Q: What does N12 give for NiO2Zn in Pmmm (remark: doubtful)?
A: The directionally averaged hole effective mass (harmonic mean) is 1.397 m0.

Task: estimate the r²SCAN-L result for Al2BGa2N5 in R3m.
Answer: directionally averaged hole effective mass (harmonic mean) 0.662 m0

Task: estimate the r2SCAN result for BeS4Zn3 in P3m1.
Answer: directionally averaged hole effective mass (harmonic mean) 0.533 m0

Q: What does r2SCAN give for Au2KNaS2 in Amm2?
A: The directionally averaged hole effective mass (harmonic mean) is 0.886 m0.

Q: What does PBEsol give for Mg3Zn3S2Se2Te2 in P1 (remark: doubtful)?
A: The directionally averaged hole effective mass (harmonic mean) is 0.629 m0.

Task: estimate the PBEsol result for BaPbTe2 in R3m.
Answer: directionally averaged hole effective mass (harmonic mean) 0.853 m0, arithmetic mean of the Voigt and Reuss shear moduli 17.43 GPa, Young's modulus E in the Hill approximation 45.14 GPa, C11 51.92 GPa and C12 26.02 GPa

Task: estimate the MVS result for YLuNi2Sb2 in P-4m2 (1 + 1 superlattice).
Answer: directionally averaged hole effective mass (harmonic mean) 0.251 m0

Task: estimate the PBEsol result for B2CaO6Ti in R-3c.
Answer: directionally averaged hole effective mass (harmonic mean) 2.004 m0, arithmetic mean of the Voigt and Reuss shear moduli 50.58 GPa, Young's modulus E in the Hill approximation 134.0 GPa, C11 272.4 GPa and C12 89.82 GPa

Q: What does PBEsol give for AlIn2N4Sc in C2/m?
A: The directionally averaged hole effective mass (harmonic mean) is 0.479 m0, the arithmetic mean of the Voigt and Reuss shear moduli is 118.3 GPa, the Young's modulus E in the Hill approximation is 296.6 GPa, the Voigt-Reuss-Hill Poisson ratio ν_VRH is 0.253 and the longitudinal wave speed c_L in a polycrystal is 7.338 km s⁻¹.

Q: What does r2SCAN give for AcNaTe2 in P6_3/mmc?
A: The directionally averaged hole effective mass (harmonic mean) is 0.577 m0.

Q: What does LDA give for RbGaPH in P3m1?
A: The directionally averaged hole effective mass (harmonic mean) is 0.464 m0.

Task: estimate the PBEsol result for Cu2S2SeSi in Imm2 (remark: doubtful: the gap is so narrow that the bands may be inverted).
Answer: directionally averaged hole effective mass (harmonic mean) 0.237 m0